{"compound": "NbZr2C3", "space_group": "Pnma", "system": "(0 1 0) surface", "method": "the study of adsorption in HSE06+D4 (starting from r2SCAN's structures)", "adsorption energy of H by HSE06+D4 [eV]": -0.42, "adsorption energy of N by HSE06+D4 [eV]": -0.23, "adsorption energy of H less that of N by HSE06+D4 [eV]": -0.20}
{"compound": "Y3Au4Ga7", "space_group": "C2/m", "system": "(001) surface", "method": "the study of adsorption in HSE06+D4 (starting from r2SCAN's structures)", "adsorption energy of H by HSE06+D4 [eV]": -0.453}
{"compound": "stannite Cu2HgGeTe4", "space_group": "I-42m", "system": "(102) surface, slab: large", "method": "the study of adsorption in HSE06+D4 (starting from r2SCAN's structures)", "remark": "at this coverage", "adsorption energy of H by HSE06+D4 [eV]": -0.15}
{"compound": "CuZr2Ge4", "space_group": "Cmcm", "system": "(0 1 0) surface", "method": "the study of adsorption in HSE06+D4 (starting from r2SCAN's structures)", "adsorption energy of H by HSE06+D4 [eV]": 0.10, "adsorption energy of OH by HSE06+D4 [eV]": -0.18, "adsorption energy of H less that of OH by HSE06+D4 [eV]": 0.28}
{"compound": "Rh3Hf5", "space_group": "P6_3/mcm", "system": "(0001) surface", "method": "the study of adsorption in HSE06+D4 (starting from r2SCAN's structures)", "adsorption energy of H by HSE06+D4 [eV]": -1.361}
{"compound": "eta-Hf3N2", "space_group": "R-3m", "system": "(01-15) surface", "method": "the study of adsorption in HSE06+D4 (starting from r2SCAN's structures)", "adsorption energy of H by HSE06+D4 [eV]": -1.61}
{"compound": "Ag2HgSiSeS3", "space_group": "Cm", "system": "(010) surface", "method": "the study of adsorption in HSE06+D4 (starting from r2SCAN's structures)", "remark": "at this coverage", "adsorption energy of H by HSE06+D4 [eV]": 0.29}
{"compound": "BaCoO2", "space_group": "P3121", "system": "(01-12) surface", "method": "the study of adsorption in HSE06+D4 (starting from r2SCAN's structures)", "adsorption energy of H by HSE06+D4 [eV]": -0.23}
{"compound": "ordered Hf0.25Zr0.75C", "space_group": "Pm-3m", "system": "(1 0 0) surface", "method": "the study of adsorption in HSE06+D4 (starting from r2SCAN's structures)", "remark": "on one of two sides that nearly tie", "adsorption energy of H by HSE06+D4 [eV]": -0.80, "adsorption energy of OH by HSE06+D4 [eV]": 0.15, "adsorption energy of H less that of OH by HSE06+D4 [eV]": -0.95}
{"compound": "Sn2SrP2", "space_group": "R-3m", "system": "(0001) surface", "method": "the study of adsorption in HSE06+D4 (starting from r2SCAN's structures)", "remark": "at this coverage", "adsorption energy of H by HSE06+D4 [eV]": 1.09}
{"compound": "VBaRbS4", "space_group": "P2_1/m", "system": "(0 0 1) surface", "method": "the study of adsorption in HSE06+D4 (starting from r2SCAN+rVV10's structures)", "adsorption energy of H by HSE06+D4 [eV]": 0.19}
{"compound": "Ti3GeN2", "space_group": "P6_3/mmc", "system": "(10-10) surface", "method": "the study of adsorption in HSE06+D4 (starting from r2SCAN's structures)", "adsorption energy of H by HSE06+D4 [eV]": -0.18, "adsorption energy of OH by HSE06+D4 [eV]": -1.44, "adsorption energy of H less that of OH by HSE06+D4 [eV]": 1.25}
{"compound": "ZnLaCsTe3", "space_group": "Cmcm", "system": "(0 1 0) surface", "method": "the study of adsorption in HSE06+D4 (starting from r2SCAN+rVV10's structures)", "adsorption energy of H by HSE06+D4 [eV]": 1.54}
{"compound": "Nb5Sb4", "space_group": "I4/m", "system": "(110) surface", "method": "the study of adsorption in HSE06+D4 (starting from r2SCAN's structures)", "adsorption energy of H by HSE06+D4 [eV]": 0.01, "adsorption energy of S by HSE06+D4 [eV]": -1.18, "adsorption energy of H less that of S by HSE06+D4 [eV]": 1.19}
{"compound": "Pd8Ge", "space_group": "I4/mmm", "system": "(301) surface", "method": "the study of adsorption in HSE06+D4 (starting from r2SCAN's structures)", "adsorption energy of H by HSE06+D4 [eV]": -0.94, "adsorption energy of S by HSE06+D4 [eV]": -1.90, "adsorption energy of H less that of S by HSE06+D4 [eV]": 0.96}
{"compound": "HfSc2N3", "space_group": "P-3m1", "system": "(10-12) surface", "method": "the study of adsorption in HSE06+D4 (starting from r2SCAN's structures)", "adsorption energy of H by HSE06+D4 [eV]": -0.36, "adsorption energy of N by HSE06+D4 [eV]": 0.48, "adsorption energy of H less that of N by HSE06+D4 [eV]": -0.84}
{"compound": "BiIn2As", "space_group": "I-42d", "system": "(1 0 2) surface", "method": "the study of adsorption in HSE06+D4 (starting from r2SCAN's structures)", "remark": "at this coverage", "adsorption energy of H by HSE06+D4 [eV]": 0.55}
{"compound": "Cu6CdGeS8", "space_group": "F-43m", "system": "(110) surface", "method": "the study of adsorption in HSE06+D4 (starting from r2SCAN's structures)", "adsorption energy of H by HSE06+D4 [eV]": -0.96}
{"compound": "AlScCO", "space_group": "R-3m", "system": "(01-12) surface", "method": "the study of adsorption in HSE06+D4 (starting from r2SCAN's structures)", "remark": "at this coverage", "adsorption energy of H by HSE06+D4 [eV]": -0.26}
{"compound": "1T-ZrS2", "system": "(0001) surface, slab: large", "method": "the study of adsorption in HSE06+D4 (starting from r2SCAN's structures)", "remark": "at this coverage", "adsorption energy of H by HSE06+D4 [eV]": 0.92, "adsorption energy of H less that of N by HSE06+D4 [eV]": -0.786}
{"compound": "Cu3La", "space_group": "Cmcm", "system": "(0 1 0) surface", "method": "the study of adsorption in HSE06+D4 (starting from r2SCAN's structures)", "adsorption energy of H by HSE06+D4 [eV]": -0.70}
{"compound": "Nb6Mg3O11", "space_group": "P-3m1", "system": "(0001) surface", "method": "the study of adsorption in HSE06+D4 (starting from r2SCAN's structures)", "adsorption energy of H by HSE06+D4 [eV]": -0.85}
{"compound": "AlHg2AgS4", "space_group": "I-42m", "system": "(0 0 1) surface", "method": "the study of adsorption in HSE06+D4 (starting from r2SCAN's structures)", "adsorption energy of H by HSE06+D4 [eV]": 0.94}
{"compound": "Pd3NiCaO8", "space_group": "R-3m", "system": "(0001) surface", "method": "the study of adsorption in HSE06+D4 (starting from r2SCAN's structures)", "adsorption energy of H by HSE06+D4 [eV]": -1.07}